Crystal  Symmetry  System  Theory  Remark  Mean electron effective mass [electron masses]
W4S3Se5  Pm, no. 6  +1.6% biaxial strain in the (001) plane, other dimensions held  r2SCAN+D3(BJ)  -  0.45
C16H14IN3S2  P1, no. 1  at 4.5 GPa  r2SCAN+D3(BJ)  -  2.37
PbCaSr  Pnma, no. 62  +2.4% shear strain between [010] and [001]  LDA  doubtful: the gap is so narrow that the bands may be inverted  0.13
YAgSTe  R-3m  on the lattice of YAuSTe  r2SCAN+rVV10  -  0.72
CdKRbO2  I4mm, no. 107  +3% biaxial strain in the (001) plane, other dimensions held  revTPSS  -  0.66
AuK4I2Cl  Imma, no. 74  -  PBEsol  -  0.76
MgB2GeO6  R-3  +1.5% shear strain between [1-100] and [0001]  LDA  -  1.24
sulfur  Cmcm, no. 63  at 6 GPa  r2SCAN+D3(BJ)  -  0.45
Cs3KAg2Sb2  Pm  -  TPSS  -  0.39
AgK2Rb3Sb2  R-3m, no. 166  -  r²SCAN  -  0.20
C10H6S2  P-1, no. 2  -  r²SCAN  -  1.68
Ga4In4P5As3  Pmm2  -  r²SCAN  -  0.07
sodium hexafluorotantalate  P42/mcm, no. 132  -  PBEsol  doubtful  6.36
Mg6Pb2Se4Te3S  Fmm2, no. 42  -2% biaxial strain in the (001) plane  PBEsol  -  0.36
lithium nitride  P6/mmm, no. 191  +2.4% biaxial strain in the (0001) plane  PBEsol  -  0.30
NaBrF2  R-3m  at 10 GPa  SCAN+rVV10  -  0.73
Mo2BaO4  Imma, no. 74  -  SCAN+rVV10  doubtful  1.10
Sn2H2Cl4  P21/c, no. 14  -  HSE06  doubtful  1.44
PSeCl  P21/m, no. 11  -  r2SCAN+D3(BJ)  doubtful: it relaxed to a cell whose proportions differ from the given one's by over 8%  0.34
PdSrP2O6  R3, no. 146  -  r²SCAN  -  0.68
phenacite-type germanium nitride  -  +1.2% shear strain between [1-100] and [11-20]  PBEsol+D3(BJ)  -  0.27
C5H3I2N  Fmm2, no. 42  +1.5% uniaxial strain along [100], other dimensions held  rVV10  -  0.86
NbAlPb2O6  Fm-3m, no. 225  -  MS0  -  0.58
Ag4SiGeS6  Cm, no. 8  at 4 GPa  r²SCAN  -  0.28